## CH$_2$ adsorbed on the α-quartz SiO$_2$ (0001) surface (9.7 geminal silanols nm⁻²), coverage 0.70 per nm², reacted: CH3O (with OH from the surface, on Si)
HSE06-D3//r2SCAN+rVV10 results
remark: the same calculation in r2SCAN+rVV10 missed its lab check; other products may be lower
reactive adsorption energy from the gas (negative if exothermic): -2.76 eV

## NH$_2$ adsorbate on Si(111) with a complete Si–Cl termination layer, coverage 0.87 per nm², reacted: its N on 2 Si, inserted into a surface bond, and in the surface 1 Si-Si bond opened
RPBE-D3//r2SCAN+rVV10 results
remark: not checked against measurements; electrons probably enter the slab's conduction band, so it's sensitive to the cell and method; other products may be lower
reactive adsorption energy from the gas (negative if exothermic): -1.09 eV

## acetylacetone (enol) adsorbed on hydroxylated monoclinic HfO2(-111), with 2.3 terminal OH and 2.3 bridging OH per nm², coverage 0.76 per nm², reacted: split into C5H7O2 (on Hf) and H (on O), 1 O-H bond opened
ωB97M-V//r2SCAN+rVV10 results
remark: not checked against measurements; other products may be lower
reactive adsorption energy from the gas (negative if exothermic): -2.15 eV

## Cl$_2$/Ge(100)-(2×1)-Cl (one Cl bonded to each dimer atom), coverage 0.78 per nm², reacted: split into 2 × Cl (on Ge), 1 Cl-Cl bond opened
r2SCAN+rVV10 results
remark: not checked against measurements; other products may be lower
reactive adsorption energy from the gas (negative if exothermic): -1.74 eV